Computed values

Cs4F3I (Pm-3m, No. 221) by PET-OMAD-S (machine-learned potential) -> Debye temperature (elastic) 139.1 K
B2NP (Pmc21, No. 26) by PET-OMat-S (machine-learned potential) -> Debye temperature (elastic) 1295 K